Simulation summary

Crystal; Space group; System; Method; Result; experiment
ReMoS4; -; 2D sheet; PBE; "length of lattice vector a 3.143 Å; lattice constant b 5.562 Å; ⟨dNN⟩ 2.397 Å; distance between the outermost atomic planes 3.267 Å"; -
ordered Si0.5Ge2.5N4; Pm; ε_[001] = +0.75%, uniaxial; r2SCAN; "length of lattice vector a 7.963 Å; lattice constant b 3.049 Å; lattice constant c 8.040 Å; mass per unit volume 4.952 g cm⁻³; ⟨dNN⟩ 1.806 Å; shortest N–X distance (X in the first shell) 1.737 Å"; -
SbVS4; P3m1; (0001) plane strained biaxially by -2%; PBE+D3(BJ); "length of lattice vector a 3.399 Å; lattice constant c 11.60 Å; mass per unit volume 4.307 g cm⁻³; ⟨dNN⟩ 2.480 Å; shortest Sb–X distance (X in the first shell) 2.571 Å; maximum distance from Sb to its first-shell neighbors 2.572 Å"; -
OsK2Cl5Br; I4mm; (001) plane strained biaxially by +3%; PBE; "length of lattice vector a 7.316 Å; lattice constant c 9.819 Å; mass per unit volume 3.321 g cm⁻³; ⟨dNN⟩ 2.640 Å; shortest Cl–X distance (X in the first shell) 2.352 Å; maximum distance from Cl to its first-shell neighbors 2.355 Å"; -
NbZr2HfO8; I-4; ε_[001] = -2%, uniaxial; PBE; "length of lattice vector a 5.113 Å; lattice constant c 10.28 Å; mass per unit volume 7.194 g cm⁻³; ⟨dNN⟩ 2.040 Å; shortest Nb–X distance (X in the first shell) 1.983 Å; maximum distance from Nb to its first-shell neighbors 1.983 Å"; -
Cr2O2Se; I4_1md; external pressure of 4.5 GPa; r2SCAN; "length of lattice vector a 5.530 Å; lattice constant c 8.985 Å; mass per unit volume 5.197 g cm⁻³; ⟨dNN⟩ 1.990 Å; average of the 3 shortest interatomic distances from the Cr site 1.886 Å"; -
TaSc3O7; C222_1; (010) plane strained biaxially by -0.8%; PBEsol; "length of lattice vector a 7.147 Å; lattice constant b 10.04 Å; lattice constant c 7.008 Å; mass per unit volume 5.653 g cm⁻³; ⟨dNN⟩ 2.013 Å; shortest Sc–X distance (X in the first shell) 2.051 Å"; -
PdPtSi2; P2_1/m; ε_[100] = -0.5%, uniaxial; PBEsol; "length of lattice vector a 5.543 Å; lattice constant b 3.538 Å; lattice constant c 5.988 Å; mass per unit volume 10.12 g cm⁻³; ⟨dNN⟩ 2.424 Å; shortest Pt–X distance (X in the first shell) 2.428 Å"; -
HfTi5N6; P2/m; -2.4% biaxial strain in the (001) plane; PBEsol; "length of lattice vector a 5.098 Å; lattice constant b 2.947 Å; lattice constant c 7.503 Å; mass per unit volume 7.393 g cm⁻³; ⟨dNN⟩ 2.084 Å; shortest Hf–X distance (X in the first shell) 2.153 Å"; -
ordered In0.5Ga0.5P; Cm; (001) plane strained biaxially by -1%; PBEsol; "length of lattice vector a 13.13 Å; lattice constant b 3.950 Å; lattice constant c 11.43 Å; mass per unit volume 4.580 g cm⁻³; ⟨dNN⟩ 2.390 Å; shortest In–X distance (X in the first shell) 2.499 Å"; -
Al6Cu4CoRu; P2/m; -; PBEsol; "length of lattice vector a 4.897 Å; lattice constant b 4.702 Å; lattice constant c 7.057 Å; mass per unit volume 5.890 g cm⁻³; ⟨dNN⟩ 2.472 Å; angle between the a and c axes of the conventional cell 91.90 degrees"; -
ordered SnS0.75Se0.25; -; 2D sheet; PBEsol; "length of lattice vector a 4.054 Å; lattice constant b 4.243 Å; ⟨dNN⟩ 2.623 Å; distance between the outermost atomic planes 8.324 Å; shortest Sn–X distance (X in the first shell) 2.579 Å; maximum distance from Sn to its first-shell neighbors 3.041 Å"; -
VCoSe4; Cmmm; external pressure of 2.5 GPa; LDA; "length of lattice vector a 7.782 Å; lattice constant b 7.946 Å; lattice constant c 3.438 Å; mass per unit volume 6.651 g cm⁻³; ⟨dNN⟩ 2.314 Å; shortest Se–X distance (X in the first shell) 2.293 Å"; -
GaAlNP; P3m1; at 3 GPa; PBEsol; "length of lattice vector a 3.477 Å; lattice constant c 11.54 Å; mass per unit volume 3.893 g cm⁻³; ⟨dNN⟩ 2.054 Å; shortest Al–X distance (X in the first shell) 1.882 Å; maximum distance from Al to its first-shell neighbors 2.318 Å"; -
ordered Sn0.5Ge0.5O2; Cmmm; ε_[001] = +3%, uniaxial; PBEsol; "length of lattice vector a 6.375 Å; lattice constant b 6.509 Å; lattice constant c 3.145 Å; mass per unit volume 6.497 g cm⁻³; ⟨dNN⟩ 1.936 Å; shortest Sn–X distance (X in the first shell) 2.049 Å"; -
Co9WTa2; R3m; ε_[11-20] = -0.75%, uniaxial; PBEsol; "length of lattice vector a 5.069 Å; lattice constant c 18.45 Å; mass per unit volume 13.12 g cm⁻³; ⟨dNN⟩ 2.443 Å; shortest W–X distance (X in the first shell) 2.502 Å; maximum distance from W to its first-shell neighbors 2.545 Å"; -
Zr2HfBa3O9; P4/mmm; -; r2SCAN; "length of lattice vector a 4.192 Å; lattice constant c 12.58 Å; mass per unit volume 6.889 g cm⁻³; ⟨dNN⟩ 2.264 Å"; -
ordered Sn0.25Si0.25Ge0.5; Pmm2; -; PBEsol; "length of lattice vector a 4.102 Å; lattice constant b 4.132 Å; lattice constant c 5.851 Å; mass per unit volume 4.890 g cm⁻³; ⟨dNN⟩ 2.487 Å"; -
Ti2TaMoSi4; Pmm2; +1.5% biaxial strain in the (001) plane; PBE; "length of lattice vector a 3.077 Å; lattice constant b 8.256 Å; lattice constant c 4.832 Å; mass per unit volume 6.560 g cm⁻³; ⟨dNN⟩ 2.646 Å; shortest Ta–X distance (X in the first shell) 2.693 Å"; -
InScPI; P4mm; -; rev-vdW-DF2; "length of lattice vector a 3.688 Å; lattice constant c 8.815 Å; mass per unit volume 4.400 g cm⁻³; ⟨dNN⟩ 2.854 Å"; -
PbSe; Cmcm; external pressure of 1 GPa; rev-vdW-DF2; "length of lattice vector a 4.246 Å; lattice constant b 11.82 Å; lattice constant c 4.455 Å; mass per unit volume 8.502 g cm⁻³; ⟨dNN⟩ 2.840 Å; shortest Se–X distance (X in the first shell) 2.840 Å"; PbSe (Fm-3m) at ambient pressure: density 8.3 g/cm³
ordered Ga0.5Al0.5N; Pmn2_1; -; LDA; "length of lattice vector a 3.116 Å; lattice constant b 10.79 Å; lattice constant c 5.044 Å; mass per unit volume 4.886 g cm⁻³; ⟨dNN⟩ 1.890 Å; shortest distance between gallium and a neighbouring atom 1.914 Å"; -
WV2TiN4; Pmm2; (001) plane strained biaxially by -0.8%; PBE; "length of lattice vector a 2.795 Å; lattice constant b 5.413 Å; lattice constant c 4.884 Å; mass per unit volume 8.755 g cm⁻³; ⟨dNN⟩ 2.099 Å; shortest W–X distance (X in the first shell) 2.091 Å"; -
ordered InP0.75As0.25; R-3m; (10-10) plane strained biaxially by -0.8%; PBEsol; "length of lattice vector a 3.906 Å; lattice constant c 37.96 Å; mass per unit volume 6.278 g cm⁻³; ⟨dNN⟩ 2.723 Å; shortest P–X distance (X in the first shell) 2.704 Å; maximum distance from P to its first-shell neighbors 2.766 Å"; -
BAl3N4; P-43m; -; LDA; "length of lattice vector a 4.170 Å; mass per unit volume 3.384 g cm⁻³; ⟨dNN⟩ 1.725 Å"; -
Sn2HfGeO8; Pmmm; (100) plane strained biaxially by -0.8%; PBEsol; "length of lattice vector a 3.151 Å; lattice constant b 6.609 Å; lattice constant c 6.638 Å; mass per unit volume 7.406 g cm⁻³; ⟨dNN⟩ 1.994 Å; shortest Ge–X distance (X in the first shell) 1.932 Å"; -
LaYTa2O8; C2; -1.6% biaxial strain in the (100) plane; PBEsol; "length of lattice vector a 7.035 Å; lattice constant b 10.95 Å; lattice constant c 5.006 Å; mass per unit volume 7.908 g cm⁻³; ⟨dNN⟩ 1.976 Å; shortest Ta–X distance (X in the first shell) 1.866 Å"; -
Ga2AlAs2Sb; P3m1; -; PBE; "length of lattice vector a 4.174 Å; lattice constant c 10.25 Å; mass per unit volume 4.704 g cm⁻³; ⟨dNN⟩ 2.520 Å"; -
La2PN; P4/mmm; -; PBE; "length of lattice vector a 4.047 Å; lattice constant c 5.746 Å; mass per unit volume 5.694 g cm⁻³; ⟨dNN⟩ 2.862 Å"; -
1T-TaS2; -; -; PBE+D3(BJ); "length of lattice vector a 3.327 Å; lattice constant c 5.782 Å; mass per unit volume 7.341 g cm⁻³; ⟨dNN⟩ 2.466 Å"; a = 3.365, c = 5.853 Å (1T, subcell, modified by charge density waves), density 7.1 g/cm³ (1s, pycnometry)
SnS2; I-42d; -; PBEsol; "length of lattice vector a 5.742 Å; lattice constant c 10.02 Å; mass per unit volume 3.678 g cm⁻³; ⟨dNN⟩ 2.411 Å"; SnS2 (α): density 4.5 g/cm³
AlB2-type ZrB2; P6/mmm; -; PBE; "length of lattice vector a 3.171 Å; lattice constant c 3.545 Å; mass per unit volume 6.071 g cm⁻³; ⟨dNN⟩ 2.070 Å"; a = 3.167, c = 3.529 Å, density 6.11 g/cm³ (theoretical density)